Computed values

r²SCAN ΔSCF on HSE06 geometries predicts that a Ge atom (bonded to 5 O at 1.78 to 1.88 Å; 1.9 Å from the defect's centre; 5.0 Å into the amorphous GeO2 from the interface) at an O dangling bond (backed by one Ge) (charge -1; 4.4 Å into the amorphous GeO2 from the interface) in a stack of GeO2 on Ge(001) (model 2) (remark: atoms' shifts narrowly missed their lab check; one small model of the interface) has a defect-induced shift in the Ge 2p binding energy of the same atom of -1.17 eV.
r²SCAN ΔSCF on HSE06 geometries gives a Ge atom (bonded to 1 Si at 2.40 Å and 2 Ge at 2.44 to 2.59 Å; 2.1 Å from the defect's centre; 2.1 Å into the Si0.5Ge0.5 from the interface) at a Si vacancy (charge 0; 0.7 Å into the Si0.5Ge0.5 from the interface) in a stack of pseudomorphic Si0.5Ge0.5 on Si(001) (remark: atoms' shifts narrowly missed their lab check; one small model of the interface) a defect-induced shift in the Ge 2p binding energy of the same atom of -0.22 eV.
HSE06 ΔSCF predicts that a Ge atom (bonded to 3 Si at 2.37 to 2.40 Å and 1 Ge at 2.40 Å; 6.1 Å from the defect's centre; 7.4 Å into the Si0.5Ge0.5 from the Si0.5Ge0.5/SiO2 interface at the channel's upper face) at interstitial H (charge -1; 7.2 Å into the Si0.5Ge0.5 from the Si0.5Ge0.5/SiO2 interface at the channel's upper face) in a stack of HfO2/SiO2 on Si0.5Ge0.5(001) strained to Si (remark: atoms' shifts narrowly missed their lab check; one small model of the interface; the alloy is an ordered stand-in) has a defect-induced shift in the Ge 2p binding energy of the same atom of -0.19 eV.
PBEsol ΔSCF on r²SCAN geometries predicts that Ge on Zr's site next to Ge on Zr's site in monoclinic ZrO2 (P21/c) (charge -2, atom: Ge with 6 O at 1.86 to 2.25 Å, part of the defect) (remark: such values missed their lab check) has a Ge 2p BE shift referenced to the germanium-on-zirconium defect with charge 0 of -0.42 eV.
PBEsol ΔSCF on HSE06 geometries predicts that a Ge atom (bonded to 2 Si at 2.41 to 2.57 Å and 2 Ge at 2.44 Å; 4.2 Å from the defect's centre; 0.6 Å into the Ge from the interface) at interstitial H (charge -1; 1.9 Å into the Si from the interface) in a stack of pseudomorphic Ge on Si(001) (remark: atoms' shifts narrowly missed their lab check; one small model of the interface) has a defect-induced shift in the Ge 2p binding energy of the same atom of -0.55 eV, a Ge 2p initial-state shift referenced to the same atom without the defect of -0.51 eV and a final-state contribution to the Ge 2p core-level shift relative to the same atom without the defect of -0.04 eV.
r²SCAN ΔSCF gives the As–vacancy pair in germanium (Ge) (at the measured lattice, charge -1, atom: Ge with 3 Ge at 2.45 to 2.46 Å and 1 As at 2.48 Å, 2.5 Å from the defect) (remark: such values missed their lab check; the ground state's spin is unsure; one k-point can split like atoms by about 0.3 eV) a Ge 2p XPS chemical shift relative to the defect-free host of -0.12 eV, an initial-state contribution to the Ge 2p core-level shift relative to the perfect crystal of -0.11 eV and a screening contribution to the Ge 2p binding-energy shift with respect to the pristine crystal of -0.01 eV.
r²SCAN ΔSCF on HSE06 geometries gives a Ge atom (bonded to 3 Si at 2.36 to 2.37 Å and 1 Ge at 2.43 Å; 4.5 Å from the defect's centre; 7.7 Å into the Si0.75Ge0.25 from the other interface) at interstitial H (charge -1; 8.9 Å into the Si0.75Ge0.25 from the interface) in a stack of SiO₂/Si₀.₇₅Ge₀.₂₅(001) strained to Si (remark: atoms' shifts narrowly missed their lab check; one small model of the interface; the alloy is an ordered stand-in) a defect-induced shift in the Ge 2p binding energy of the same atom of -0.27 eV.
PBEsol ΔSCF on HSE06 geometries predicts that a Ge atom (bonded to 1 P at 2.40 Å and 3 Ge at 2.45 to 2.48 Å; bonded to the added P; 2.0 Å into the Ge from the interface) at a Ge dangling bond (backed by two Ge and one O) with P in place of the Ge (charge 0; 0.6 Å into the Ge from the interface) in a stack of SiO₂ film on the Ge(001) substrate (remark: atoms' shifts narrowly missed their lab check; one small model of the interface) has a binding-energy shift of the Ge 2p photoemission line from its mean position in the defect-free Ge interior of -0.03 eV, a Ge 2p ΔBE (initial-state part, ref. mean BE inside the Ge without the defect) of -0.06 eV and a final-state relaxation part of the Ge 2p chemical shift vs. the average line inside defect-free germanium of 0.03 eV.